Within DFT (r2SCAN), the •Si≡O3 defect near the interface of SiO2 on Si-strained Si0.75Ge0.25(110) (4.3 Å into the amorphous SiO2 from interface 2, total charge 0, reaction: Si• + H2 → Si-H + H) (remark: one path at one site in one model; the reactants have a lower arrangement; the products have a lower arrangement; the same calculation in HSE06 missed its lab check) is found to have a ΔE = E_final − E_initial of 0.18 eV.

a regular arsenic-arsenic bond near the interface of Al2O3 with the arsenic-terminated (001) face of In0.5Ga0.5As (1.2 Å into the In0.5Ga0.5As from interface 1, the upper As-terminated (001) face of In0.5Ga0.5As against Al2O3, total charge 0, reaction: among the atoms of As-As + H2O, a step that breaks As-Al and O-H and forms As-H) was studied in r²SCAN+rVV10 (remark: one path at one site in one model; not checked against measurements), where its ΔE = E_final − E_initial equals -0.56 eV.

Within r²SCAN+rVV10, a C3≡Si• dangling bond near the Al2O3/4H-SiC(0001) interface (0.9 Å into the 4H-SiC from interface 1, the Si face, (0001), of 4H-SiC against Al2O3, total charge 0, reaction: Si• + H2 → Si-H + H) (remark: one path at one site in one model; the end was held apart, and is no minimum; the H2 is bound to the site; the same calculation in HSE06 missed its lab check) is found to have a ΔE = E_final − E_initial of 0.23 eV.

Within DFT (r2SCAN), Si dangling bond back-bonded to two N and one O near the Si4O5N2/Si(001) interface (1.9 Å into the amorphous Si4O5N2 from interface 1, total charge 0, reaction: Si• + H2O → Si-OH + H) (remark: one path at one site in one model; an end point may not be fully relaxed; the path dips below its start; not checked against measurements) is found to have a ΔE = E_final − E_initial of -0.03 eV.

a near-interface N dangling bond with mixed back bonds (two Si, one Al) for Si3N4 on polar-oriented Al0.25Ga0.75N (1.2 Å into the amorphous Si3N4 from interface 1, the metal face, (0001), of Al0.25Ga0.75N against Si3N4, total charge 0, reaction: N-H + H′2 → N-H′ + HH′) was studied in HISS (remark: one path at one site in one model; an end point may not be fully relaxed; the path dips below its end; not checked against measurements), where its ΔE = E_final − E_initial equals 0.00 eV.

an O vacancy near the interface of amorphous HfO2 on amorphous InGaZnO4 (6.7 Å into the amorphous InGaZnO4 from interface 2, total charge 0, reaction: the O vacancy + H2 → 2 H on its cations) was studied in r²SCAN+rVV10 (remark: one path at one site in one model; may include a change elsewhere in the stack; the reactants have a lower arrangement; the products have a lower arrangement; not checked against measurements), where its ΔE = E_final − E_initial equals -0.36 eV.

Within hybrid DFT (HSE06), non-defect Al-O bond near the interface of a-InGaZn4O7 covered by a-Al2O3 (2.9 Å into the amorphous Al2O3 from interface 1, total charge 0, reaction: Al-O + H2O → Al-OH + H-O) (remark: one path at one site in one model; the bonds that change differ from those named; not checked against measurements) is found to have a ΔE = E_final − E_initial of 0.38 eV.

Within hybrid DFT (HSE06), a Si dangling bond back-bonded to three Si atoms near the HfSiO4/Si(001) interface (0.6 Å into the Si from interface 1, the upper (001) face of Si against HfSiO4, total charge 0, reaction: Si• + H2O → Si-OH + H) (remark: one path at one site in one model; the released atom ends up bonded, not free; an end point may not be fully relaxed; the path dips below its start; the path dips below its end; the reactants have a lower arrangement; the products have a lower arrangement; not checked against measurements) is found to have a ΔE = E_final − E_initial of 0.16 eV.

a trivalent carbon defect bonded to three silicon atoms near the interface of SiO2 on the polar faces of 4H-SiC (0.8 Å into the 4H-SiC from interface 2, the C face, (000-1), of 4H-SiC against SiO2, total charge +1, reaction: among the atoms of C-H + H on an anion, a step that breaks C-H and C-H and forms H-H) was studied in HISS (remark: one path at one site in one model; the same calculation in HSE06 missed its lab check), where its ΔE = E_final − E_initial equals 2.19 eV.

an O vacancy in the near-interface region of crystalline monoclinic HfO2(001) on amorphous SiO2 (2.2 Å into the amorphous SiO2 from interface 1, total charge +1, reaction: among the atoms of Si-H-Si, a step that breaks Hf-O, Hf-O, Si-O, Si-O and Si-H and forms Si-Si and O-H) was studied in hybrid DFT (HSE06) (remark: one path at one site in one model; may include a change elsewhere in the stack; the products have a lower arrangement; not checked against measurements), where its ΔE = E_final − E_initial equals 2.23 eV.

a Si dangling bond (backed by two Si and one O) near the interface of SiO2 on Si(001) (model 3) (0.7 Å into the Si from interface 2, total charge 0, reaction: Si• + H2O → Si-OH + H) was studied in HISS (remark: one path at one site in one model; the released atom ends up bonded, not free; an end point may not be fully relaxed; the path dips below its end; not checked against measurements), where its ΔE = E_final − E_initial equals -0.85 eV.

an N dangling bond (backed by two Ga and one Al) near the interface of Al2O3 on Al0.25Ga0.75N(0001) (1.1 Å into the Al0.25Ga0.75N from interface 2, the N face, (000-1), of Al0.25Ga0.75N against Al2O3, total charge 0, reaction: N• + H2 → N-H + H) was studied in RPBE (remark: one path at one site in one model; the start was held apart, and is no minimum; not checked against measurements), where its ΔE = E_final − E_initial equals -0.61 eV.

Within DFT (r2SCAN), a Si dangling bond back-bonded to three Si atoms near the HfO2/Si(001) interface (0.7 Å into the Si from interface 2, the lower (001) face of Si against HfO2, total charge 0, reaction: Si• + H2O → Si-OH + H) (remark: one path at one site in one model; the released atom ends up bonded, not free; an end point may not be fully relaxed; the path dips below its end; not checked against measurements) is found to have a ΔE = E_final − E_initial of -0.37 eV.

Within HISS, a regular Ge-Ge bond near the interface of GeO2 on Ge(001) (1.1 Å into the Ge from interface 1, total charge +1, reaction: Ge-H-Ge → Ge-Ge + H on a nearby anion) (remark: one path at one site in one model; the products have a lower arrangement; not checked against measurements) is found to have a ΔE = E_final − E_initial of -0.33 eV.

a regular Ga-O bond near the interface of amorphous HfO2 on amorphous InGa3Zn2O8 (1.6 Å into the amorphous InGa3Zn2O8 from interface 2, total charge 0, reaction: among the atoms of Ga-O + H2, a step that breaks Ga-O, In-O, In-O, Hf-O, Hf-H and H-H and forms In-H, O-Hf and O-H) was studied in DFT (r2SCAN) (remark: one path at one site in one model; the reactants have a lower arrangement; the products have a lower arrangement; not checked against measurements), where its ΔE = E_final − E_initial equals 1.03 eV.

a regular Hf-O bond near the interface of amorphous HfO2 on amorphous In2O3 (2.0 Å into the amorphous HfO2 from interface 1, total charge 0, reaction: among the atoms of Hf-O + HF, a step that breaks In-O, In-O, In-O, In-O, In-O, Hf-O, Hf-O, Hf-F, Hf-O, Hf-O and Hf-F and forms In-O, In-O, In-O, In-O, Hf-O, Hf-O, Hf-F, Hf-F, Hf-O and Hf-O) was studied in DFT (r2SCAN) (remark: one path at one site in one model; may include a change elsewhere in the stack; not checked against measurements), where its ΔE = E_final − E_initial equals 0.58 eV.